Compound	Space group	System	Theory	Remark	Work function [eV]	experimental value
intermetallic RuAgCu2	-	(11-20) surface slab, about 8 Å thick, with magnesium in place of the outermost silver	PBEsol	-	3.9	-
intermetallic YNiCu	-	(110) surface slab, thickness: approx. 9 Å, indexing: ordered cell, substitution: Au for outermost Cu	r2SCAN	-	3.6	-
Fe	Fm-3m	(111) surface, 11.8 Å film	rMS-RPBEl	doubtful	4.4	Fe (bcc, Im-3m): work function 4.81 eV (single crystal, (111) face, photoemission)
intermetallic IrSn4(100) surface	P4/nbm	d_slab = 9.5 Å	r2SCAN	-	4.3	-
intermetallic Fe3Ir(0001) surface	R-3m	d_slab = 4.3 Å	r2SCAN	-	4.1	-
intermetallic Ti3MoAl2(10-10) surface	P-3m1	d_slab = 15.4 Å	MS0	-	3.9	-
CoAuIn3	P3m1	(11-20) surface, 9.0 Å film	HISS	-	4.5	-
ScZr2Fe	Pnma	(001) surface, 8.5 Å film	HSE03	-	3.5	-
intermetallic V5W2Cr(100) surface	I4/mmm	d_slab = 10.6 Å	HISS	-	5.0	-
titanium tin tantalum sulfide TiSn2TaS8	-	V_S^{0} center (next to 1 Sn and 2 Ta) in a sheet, 36-atom simulation cell	PBEsol	doubtful	5.5	-
intermetallic Pt2Al(100) surface	Pnma	d_slab = 5.4 Å	r2SCAN+SOC	doubtful: the cells may differ in a second way, such as a distortion that only some of them made, so their differences needn't come from the stated change	4.7	-
intermetallic Fe2Ir(100) surface	C2/m	d_slab = 4.2 Å	PBEsol	-	4.7	-
TiAl3-type VPt3(100) surface	-	d_slab = 7.7 Å	r2SCAN	doubtful	5.1	-
intermetallic Ag8Al(001) surface	I4/mmm	d_slab = 4.1 Å	SG4	doubtful	4.3	-
intermetallic Ba3Au4	-	(010) surface slab, roughly 12 angstroms thick	PBEsol	-	2.7	-
scandium cobalt silicide Sc2CoSi2	P4/mbm	(100) surface, d_slab = 9.1 Å	r2SCAN+rVV10	-	3.5	-